DFT results

| Formula | Space group | Case | Method | Remark | Result |
|---|---|---|---|---|---|
| MoN | P63/mmc | neutral V_{Mo} (site 2 of 2), 32-atom cell | DFT-PBE | - | DOS within ~0.4 eV of EF 0.413 states/eV per atom |
| AlGa7N8 | P3m1 | - | MACE-MPA-0 (machine-learned potential) | - | E_mix (ref. GaN and AlN, both P63mc) -0.139 meV atom⁻¹ |
| Rb6PAs | P-6m2 | (11-20) facet, 12.2 Å film | DFT-PBE | - | electron affinity (EA) 1.08 eV |
| BaSrZrTiO6 | F-43m | - | SevenNet-l3i5 (machine-learned potential) | doubtful: the cell and its end members may not have kept one structure | E_mix (ref. BaSrTi2O6 and BaSrZr2O6, both R3m) 0.447 meV atom⁻¹ |